- ZrPd4Zn3 in R-3m: r2SCAN states at the Fermi level per eV per atom of its element (Zr 4d) 0.88, states at the Fermi level per eV per atom of its element (Pd 4d) 0.24, states at the Fermi level per eV per atom of its element (Zn 3d) 0.007
- Ti3TaRu2 in P4/mmm: r2SCAN states at the Fermi level per eV per atom of its element (Ti 3d) 0.71, states at the Fermi level per eV per atom of its element (Ta 5d) 0.79, states at the Fermi level per eV per atom of its element (Ru 4d) 0.17
- V4W3Mo in Pmmm: r2SCAN states at the Fermi level per eV per atom of its element (V 3d) 0.76, states at the Fermi level per eV per atom of its element (W 5d) 0.58, states at the Fermi level per eV per atom of its element (Mo 4d) 0.54
- Ti6Ni5Ga in P-1: r2SCAN states at the Fermi level per eV per atom of its element (Ti 3d) 0.88, states at the Fermi level per eV per atom of its element (Ni 3d) 0.41, states at the Fermi level per eV per atom of its element (Ga 4s) 0.022, states at the Fermi level per eV per atom of its element (Ga 4p) 0.33
- CaEu3V4O12 in Pm: r2SCAN+U states at the Fermi level per eV per atom of its element (Ca 3d) 0.011, states at the Fermi level per eV per atom of its element (Eu 5d) 0.026, states at the Fermi level per eV per atom of its element (Eu 4f) 3.46, states at the Fermi level per eV per atom of its element (V 3d) 0.32, states at the Fermi level per eV per atom of its element (O 2p) 0.075
- TaNi2Au in I-4m2: r2SCAN states at the Fermi level per eV per atom of its element (Ta 5d) 1.27, states at the Fermi level per eV per atom of its element (Ni 3d) 0.46, states at the Fermi level per eV per atom of its element (Au 5d) 0.12
- La2Pd5Al3 in Ibam: r2SCAN states at the Fermi level per eV per atom of its element (La 5d) 0.68, states at the Fermi level per eV per atom of its element (La 4f) 0.085, states at the Fermi level per eV per atom of its element (Pd 4d) 0.23, states at the Fermi level per eV per atom of its element (Al 3p) 0.62
- HfV4In in F-43m: r2SCAN states at the Fermi level per eV per atom of its element (Hf 5d) 0.89, states at the Fermi level per eV per atom of its element (V 3d) 0.88, states at the Fermi level per eV per atom of its element (In 5s) 0.016, states at the Fermi level per eV per atom of its element (In 5p) 0.20
- SrMgZn2Al2 in P-3m1: r2SCAN states at the Fermi level per eV per atom of its element (Sr 4d) 0.61, states at the Fermi level per eV per atom of its element (Zn 3d) 0.011, states at the Fermi level per eV per atom of its element (Al 3p) 0.47
- SrCaAu2Ge2 in P-3m1: r2SCAN states at the Fermi level per eV per atom of its element (Sr 4d) 0.21, states at the Fermi level per eV per atom of its element (Ca 3d) 0.19, states at the Fermi level per eV per atom of its element (Au 5d) 0.10, states at the Fermi level per eV per atom of its element (Ge 4s) 0.019, states at the Fermi level per eV per atom of its element (Ge 4p) 0.58
- Cu2ZnAl in P4/mmm: r2SCAN states at the Fermi level per eV per atom of its element (Cu 3d) 0.052, states at the Fermi level per eV per atom of its element (Zn 3d) 0.005, states at the Fermi level per eV per atom of its element (Al 3p) 0.23
- RhPtZnAl in P4mm: r2SCAN states at the Fermi level per eV per atom of its element (Rh 4d) 0.37, states at the Fermi level per eV per atom of its element (Pt 5d) 0.25, states at the Fermi level per eV per atom of its element (Zn 3d) 0.008, states at the Fermi level per eV per atom of its element (Al 3p) 0.20
- SrRh2GaGe in P4/nmm: r2SCAN states at the Fermi level per eV per atom of its element (Sr 4d) 0.33, states at the Fermi level per eV per atom of its element (Rh 4d) 0.36, states at the Fermi level per eV per atom of its element (Ga 4s) 0.064, states at the Fermi level per eV per atom of its element (Ga 4p) 0.42, states at the Fermi level per eV per atom of its element (Ge 4s) 0.044, states at the Fermi level per eV per atom of its element (Ge 4p) 0.26
- Ba6RhPdAu in P-31c: r2SCAN states at the Fermi level per eV per atom of its element (Ba 5d) 0.59, states at the Fermi level per eV per atom of its element (Rh 4d) 0.12, states at the Fermi level per eV per atom of its element (Pd 4d) 0.041, states at the Fermi level per eV per atom of its element (Au 5d) 0.015
- La2Pd4InSn in P-3m1: r2SCAN states at the Fermi level per eV per atom of its element (Sn 5p) 0.79
- La2Pd5Ge in I4mm: r2SCAN states at the Fermi level per eV per atom of its element (La 5d) 0.066, states at the Fermi level per eV per atom of its element (La 4f) 0.016, states at the Fermi level per eV per atom of its element (Pd 4d) 0.078, states at the Fermi level per eV per atom of its element (Ge 4s) 0.029, states at the Fermi level per eV per atom of its element (Ge 4p) 0.36
- V2Ir5Pt in Amm2: r2SCAN states at the Fermi level per eV per atom of its element (V 3d) 0.61, states at the Fermi level per eV per atom of its element (Ir 5d) 0.44, states at the Fermi level per eV per atom of its element (Pt 5d) 0.38
- Ag3InF7 in Cm: r2SCAN states at the Fermi level per eV per atom of its element (Ag 4d) 0.54, states at the Fermi level per eV per atom of its element (In 5s) 0.001, states at the Fermi level per eV per atom of its element (In 5p) 0.009, states at the Fermi level per eV per atom of its element (F 2p) 0.093
- NbCuGa in Amm2: r2SCAN states at the Fermi level per eV per atom of its element (Nb 4d) 0.67, states at the Fermi level per eV per atom of its element (Cu 3d) 0.13, states at the Fermi level per eV per atom of its element (Ga 4s) 0.016, states at the Fermi level per eV per atom of its element (Ga 4p) 0.14
- Y4MnGa12 in Im-3m: r2SCAN states at the Fermi level per eV per atom of its element (Y 4d) 0.32, states at the Fermi level per eV per atom of its element (Mn 3d) 0.42, states at the Fermi level per eV per atom of its element (Ga 4s) 0.054, states at the Fermi level per eV per atom of its element (Ga 4p) 0.16
- Pr2BC in C2/m: r2SCAN+rVV10 states at the Fermi level per eV per atom of its element (Pr 5d) 0.81, states at the Fermi level per eV per atom of its element (B 2p) 0.20, states at the Fermi level per eV per atom of its element (C 2p) 0.19
- Ba2CaTe2 in P4/mbm: r2SCAN+rVV10 states at the Fermi level per eV per atom of its element (Ba 5d) 0.22, states at the Fermi level per eV per atom of its element (Ca 3d) 0.081, states at the Fermi level per eV per atom of its element (Te 5s) 0.002, states at the Fermi level per eV per atom of its element (Te 5p) 0.013
- AgAu6Sb in Fmmm: r2SCAN states at the Fermi level per eV per atom of its element (Ag 4d) 0.050, states at the Fermi level per eV per atom of its element (Au 5d) 0.078, states at the Fermi level per eV per atom of its element (Sb 5s) 0.046, states at the Fermi level per eV per atom of its element (Sb 5p) 0.42
- Sr2Cu2O5 in Pbam: r2SCAN states at the Fermi level per eV per atom of its element (Sr 4d) 0.014, states at the Fermi level per eV per atom of its element (Cu 3d) 0.26, states at the Fermi level per eV per atom of its element (O 2p) 0.29